DFT results

| formula | space group | case | theory | ionization energy [eV] | experimental value |
|---|---|---|---|---|---|
| monoclinic KSb(010) slab | P21/c, monoclinic | thickness t = 10.6 Å | PBE | 3.14 | - |
| Y2OTe2 | P-6m2 | (11-20) surface, 8.0 Å film | r2SCAN | 4.44 | - |
| rhombohedral ordered Hg0.5Zn0.5Te(11-20) slab | R3m, rhombohedral | thickness t = 11.1 Å | PBEsol+D3 | 5.07 | - |
| chalcopyrite AlAgS2(110) slab | - | thickness t = 6.0 Å | PW91 | 6.19 | - |
| moganite (SiO2) | C2/c | (001) surface, 13.7 Å film | PBEsol | 6.76 | SiO2 (amorphous): ionisation energy 9.4 eV |
| In3AlP4 | P3m1 | (11-20) surface, 4.1 Å film | RPBE | 5.43 | - |
| PtS | - | (101) film, about 9 Å thick, with Se for the outermost S | HSE06@PBE | 5.79 | - |
| SiGe2N4 | P21/m | (010) surface, 4.5 Å film | PBEsol | 6.05 | - |
| monoclinic GeSi2N4(010) slab | P21/m, monoclinic | thickness t = 5.9 Å | HSE06 | 7.02 | - |
| BiBr3 | - | atomically thin sheet | LAK | 7.65 | - |
| Bi4Sb2Te9 | - | atomically thin sheet | rev-vdW-DF2 | 5.30 | - |
| rhombohedral CdCl2 | R-3m, rhombohedral | atomically thin sheet, 3 layers thick | HSE06+D3(BJ) | 8.92 | - |
| AgInTe2 | R3m | (11-20) surface, 9.3 Å film | PBE | 5.01 | - |
| rhombohedral ordered PbS0.5Se0.5(11-20) slab | R-3m, rhombohedral | thickness t = 8.6 Å | HSE06@PBE | 5.15 | - |
| shcherbinaite (V2O5) | - | (010) surface plane, thickness t = 17.5 Å | PBEsol | 6.66 | - |
| rhombohedral ordered Ga0.5Al0.5Sb(11-20) slab | R3m, rhombohedral | thickness t = 4.4 Å | PBEsol | 5.04 | - |